[r²SCAN+rVV10] porous organosilicate glass (SiCOH) with two methyl groups to three Si (modelled as Si27C18O45H54), reaction Si-CH3 + H2O → Si-OH + CH4 of one molecule with one Si-CH3 bond, at one 1.84 Å bond picked for a low transition state, with the attacked Si bonded to 3 O and 1 C, and the leaving C to 3 H and 1 Si at angles of 110°, 111° and 111° to the bond, in the product (remark: the glass is a bond-switching model): internuclear distance r between the attacked silicon and the oxygen of the attacking molecule = 1.62 Å
[r²SCAN+rVV10] a-SiN:H ([H] = 20 at.%, cell composition Si44N62H26), reaction Si-H + CH3OH → Si-OCH3 + H2 of one molecule with one Si-H bond, at one 1.49 Å bond picked for a low product, with the attacked Si bonded to 1 H and 3 N, and the leaving H to 1 Si, in the product (remark: the glass is a bond-switching model): internuclear distance r between the attacked silicon and the oxygen of the attacking molecule = 1.69 Å